MACE-MPA-0 (machine-learned potential) gives a neutral Nb monovacancy in ordered Ta0.5Nb0.5As in Imm2 (-2.4% equibiaxial strain parallel to (001) ({001} of the underlying tetragonal lattice), 36-atom simulation cell, pure elements as reservoirs) a formation energy of 1.55 eV.

DFT-r2SCAN predicts that a neutral As monovacancy in SrBeAsH in P3m1 (36-atom supercell) has a net spin moment of the cell of 1 μB and a largest spin moment on one atom of 0.025 μB.

DFT-r2SCAN gives Mn incorporated on the Al sublattice in CaF2-type PtAl2 (1 of 16 replaced) a density of states within about 0.4 eV of the Fermi level of 0.384 states/eV per atom, a spin polarisation near the Fermi level of -3.19 %, a net spin moment of the cell of 4.246 μB and a largest spin moment on one atom of 4.120 μB.

r²SCAN+D4 gives the (10-10) surface of In2S3 in R-3c (3.8 Å film) an electron affinity of 4.32 eV.